First-principles data

Y3PdGa2 in P4/mmm | r2SCAN | volume: 22.3 Å3/atom
TaNb2Al9 in Fmmm | PBEsol | incompressibility: 136 GPa
LaCo2B2 in I4/mmm, -3% (001) biaxial strain, out-of-plane dimension fixed | LDA | density of states within about 0.2 eV of the Fermi energy: 0.440 states/eV per atom | strain-induced change in total energy: 32.32 meV per atom | half-trace of the in-plane stress tensor (compression negative): -14.29 GPa
In3Ga5P2As6 in R3m, +1.6% biaxial strain in the (0001) plane | HSE06 | calculated bandgap energy: 0.58 eV